DFT results

[r2SCAN] MgAlF5 (C2/c): formation energy = -3.81 eV/atom
[r2SCAN+rVV10] Al15GeTe8S16 (Cm): atomic volume = 25.3 Å3/atom
[r2SCAN] Zr2GeO2S (P4/nmm): formation energy = -2.35 eV/atom
[HSE06] ZnAlON (P21/c): calculated minimum direct energy gap = 3.53 eV
[r2SCAN] AuTaO2F2 (Cmmm), (010) surface plane: ionisation energy = 6.77 eV
[r2SCAN+rVV10, with faces that a learned potential relaxed and DFT didn't] CsScO2 (P63/mmc), face: (0 0 1): formation energy of a 5 nm nanoparticle from MLIP-relaxed slabs (no DFT relaxation) = -2.834 eV/atom
[r2SCAN] Hf5TaPd8 (P4/mmm): calculated E_gap = 0.00 eV
[r2SCAN] SrLa2O4 (Fd-3m), (311) surface (remark: perhaps lowered by a distortion): surface energy per unit area = 0.91 J/m^2
[HSE06] Ba2TaGaAs4 (I-4): atomic volume = 30.1 Å3/atom
[r2SCAN] CoRu3Si4 (Im-3m): formation energy = -0.51 eV/atom
[r2SCAN+rVV10] GeS (P213): D_calc = 3.88 g/cm^3, E_compound − E_competing phases = 66 meV/atom, cohesive energy per atom = 3.80 eV/atom; vs observed: GeS (Pnma): cohesive energy 715 kJ/mol (heats of formation); GeS (amorphous): density 3.31 g/cm³ (freshly precipitated powder)
[HSE06] CsNa2P11 (P21): calculated minimum direct energy gap = 2.59 eV, calculated band-gap energy (incl. SOC) = 2.53 eV
[HSE06] Ga3O(NO2)3(NO3)4 (R3): calculated minimum direct energy gap = 4.01 eV
[r2SCAN+rVV10] La3Pd4Ge4 (Immm): atomic volume = 21.1 Å3/atom
[HSE06+D3] InNHCl (P-3m1): atomic volume = 14.5 Å3/atom
[r2SCAN] Fe4Co3Ir (Im-3m), (211) surface plane: surface energy per unit area = 2.71 J/m^2
[LDA] Sc2Zr17Cu6Ga3Si25S4 (Amm2): atomic volume = 15.8 Å3/atom
[r2SCAN] WSi2P4 (R3m): bulk modulus = 41 GPa
[r2SCAN+rVV10] Na3Pt (P63/mmc): formation energy = -0.03 eV/atom
[r2SCAN+rVV10] ordered ErSb0.25As0.75 (Pm-3m) (remark: 4f moments left out): net magnetization = 0.00 μB/atom
[an estimate of Ce³⁺'s light (r2SCAN+U ΔSCF and a learned potential's force constants)] CaMgS2 (R-3m): estimated ΔE_Stokes(Ce³⁺) = 0.16 eV, estimated bandwidth of each component of the Ce³⁺ emission doublet at 300 K = 157 meV
[HSE06] InSbO4 (P2/c): calculated E_gap = 2.94 eV
[r2SCAN] RbBaCaTeO5F (P4/nmm): atomic volume = 15.2 Å3/atom
[a learned potential, on slabs that it relaxed and DFT didn't] Na8HfSi6O18 (R-3m): area-weighted surface energy of the Wulff shape (MLIP-relaxed slabs, no DFT relaxation) = 1.43 J/m^2, relative area of the predominant {hkl} family on the equilibrium crystal shape (ECS), from MLIP-optimized slabs without DFT reoptimization = 64 %, Wulff shape flatness (MLIP-relaxed slabs, no DFT relaxation) = 1.31, elongation of the Wulff construction from slabs optimized with a machine learning interatomic potential but not with DFT = 1, Wulff particle sphericity Ψ (surface slabs relaxed by a machine-learning force field, not DFT) = 0.93
[r2SCAN] Ga27As25N2 (P1): net magnetization = 0.00 μB/atom
[r2SCAN] Nb2In5 (P4/mbm): bulk modulus = 100 GPa
[HSE06] SrLaMgPN4 (I-4): calculated minimum direct energy gap = 3.86 eV, calculated band-gap energy (incl. SOC) = 3.57 eV, D_calc = 4.99 g/cm^3, E_compound − E_competing phases = 95 meV/atom
[r2SCAN, against HSE06's band edges] calcite-type InBO3 (R-3c), oxygen vacancy: donor ionisation energy (E_C − E_D) = 1.94 eV, ionisation energy of the defect's deepest level with respect to the closer band edge = 1.94 eV
[HSEsol] AgMg26Se26At (F-43m): net magnetization = 0.00 μB/atom
[DFT (r2SCAN)] Mn2SnO6 (P-31m), start: r²SCAN: r²SCAN bandgap before the G₀W₀ correction = 1.75 eV
[r2SCAN] LiRh3Ga2 (P-6m2): atomic volume = 13.6 Å3/atom
[r2SCAN] CuZnSc2AlO6 (P2/m): mean surface energy of the equilibrium morphology = 0.74 J/m^2, Wulff area ratio A_{hkl}/A_total for the dominant form = 52 %, particle flatness (Wulff model) = 2.05, elongation of the Wulff polyhedron = 1, particle sphericity from the Wulff construction = 0.78, E_form (5 nm NP) = -2.775 eV/atom